DFT results

Mo(110) (clean surface), surface Mo atom (bonded to 10 Mo, and to O of the adsorbate; 0.1 Å above the adsorbate-free surface's top heavy atom; one of 2 alike) beside intact adsorbed HCHO, adsorbed at a surface density of 0.89 × 10¹⁴ per cm² by RPBE ΔSCF on r2SCAN+rVV10 geometries -> BE(Mo 3d5/2) relative to the Fermi edge with single-line experimental calibration 227.84 eV, XPS chemical shift of Mo 3d5/2 from the substrate component -0.06 eV